DFT results

Within HISS, Fe1 Sc6 Se2 in P-62m, No. 189 is found to have a density of states within about 0.2 eV of the Fermi level of 0.656 states/eV per atom. Within DFT (r2SCAN), a (10-10) film of MgZrAl (about 14 Å thick (on the ordered crystal's own axes)) (remark: doubtful: the average over energy may be far from the value at the Fermi level itself, and can even change the other way) is found to have a density of states within about 0.2 eV of the Fermi level of 0.759 states/eV per atom. The (001) surface of Ag1 Ba1 Mg1 in Pnma, No. 62 (17.9 Å film) was studied in HSE12s (remark: doubtful), where its density of states within about 0.2 eV of the Fermi level equals 0.651 states/eV per atom. Within MS-B86bl, the (11-20) surface of Au2 Sb1 Sn1 in R3m, No. 160 (6.2 Å film) is found to have a density of states within about 0.2 eV of the Fermi level of 0.491 states/eV per atom. Within r2SCAN+rVV10, Ag3 Ti4 in I4/mmm, No. 139 is found to have a density of states within about 0.2 eV of the Fermi level of 0.556 states/eV per atom. Within r2SCAN+SOC, the (10-10) surface of Al3 Pd1 Rh2 Zr3 in P-62m, No. 189 (6.2 Å film) is found to have a density of states within about 0.2 eV of the Fermi level of 0.914 states/eV per atom. The (101) surface of HfNb2N in P4/nmm (9.3 Å film) was studied in DFT (r2SCAN), where its density of states within about 0.2 eV of the Fermi level equals 0.820 states/eV per atom. The (010) surface of Ag5 Se1 Te2 in C2/c, No. 15 (13.4 Å film) was studied in hybrid DFT (HSE06), where its density of states within about 0.2 eV of the Fermi level equals 0.368 states/eV per atom. A thin (10-11)-oriented layer of Cr6 Ta7 (about 8 Å thick, with Co for the outermost Cr) was studied in WC, where its density of states within about 0.2 eV of the Fermi level equals 1.298 states/eV per atom, its spin polarisation near the Fermi level equals -3.55 % and its largest spin moment on one atom equals 0.403 μB. Within DFT (PBEsol), the (001) surface of iron thiochromite in C2/m, No. 12 (5.1 Å film) is found to have a density of states within about 0.2 eV of the Fermi level of 0.484 states/eV per atom. The (100) surface of ZrPd2Cu in I4/mmm (3.9 Å film) was studied in DFT (PBEsol) (remark: doubtful), where its density of states within about 0.2 eV of the Fermi level equals 1.076 states/eV per atom. Ir1 Ni5 in P-62m, No. 189 was studied in DFT-LDA, where its density of states within about 0.2 eV of the Fermi level equals 1.675 states/eV per atom, its spin polarisation near the Fermi level equals -49.95 % and its largest spin moment on one atom equals 0.691 μB. The (111) surface of B1 Ni6 Sc2 in Fm-3m, No. 225 (4.3 Å film) was studied in DFT (r2SCAN), where its density of states within about 0.2 eV of the Fermi level equals 0.417 states/eV per atom. The (101) surface of rutile vanadium(IV) oxide (7.2 Å film) was studied in DFT (PBEsol), where its density of states within about 0.2 eV of the Fermi level equals 0.322 states/eV per atom, its spin polarisation near the Fermi level equals 75.23 % and its largest spin moment on one atom equals 1.313 μB. The (11-20) surface of Ba1 Ga1 Pd2 in R-3m, No. 166 (6.6 Å film) was studied in DFT (r2SCAN), where its density of states within about 0.2 eV of the Fermi level equals 0.450 states/eV per atom. The (110) surface of TiNbMnRu in P4mm (10.7 Å film) was studied in DFT (r2SCAN), where its density of states within about 0.2 eV of the Fermi level equals 0.643 states/eV per atom. Within HSEsol, Tm2Au2In in P4/mbm is found to have a density of states within about 0.2 eV of the Fermi level of 0.524 states/eV per atom, a spin polarisation near the Fermi level of -6.39 % and a largest spin moment on one atom of 2.007 μB. Within AM05, the (11-20) surface of Ag1 Pt2 Sc4 Zn1 in R-3m, No. 166 (11.6 Å film) is found to have a density of states within about 0.2 eV of the Fermi level of 0.743 states/eV per atom. Within hybrid DFT (HSE06), the (110) surface of Y5RuIr4 in P4/mmm (9.6 Å film) (remark: doubtful) is found to have a density of states within about 0.2 eV of the Fermi level of 0.430 states/eV per atom. Within PBEsol+SOC, Mg2Sc2Co in I4/mmm is found to have a density of states within about 0.2 eV of the Fermi level of 0.580 states/eV per atom, a largest spin moment on one atom of 0.758 μB and a largest orbital moment on one atom, in size of 0.034 μB. The (001) surface of tetragonal CsO2 in I4/mmm (7.1 Å film) was studied in DFT (r2SCAN), where its density of states within about 0.2 eV of the Fermi level equals 2.395 states/eV per atom. The (101) surface of Ba1 La4 in I4/mmm, No. 139 (7.3 Å film) was studied in HSEsol, where its density of states within about 0.2 eV of the Fermi level equals 1.347 states/eV per atom. The (0001) surface of C2 V3 in R-3c, No. 167 (9.1 Å film) was studied in DFT (r2SCAN), where its density of states within about 0.2 eV of the Fermi level equals 0.770 states/eV per atom. Within DFT (r2SCAN), the (001) surface of IrNi in I41/amd (11.2 Å film) is found to have a density of states within about 0.2 eV of the Fermi level of 1.393 states/eV per atom.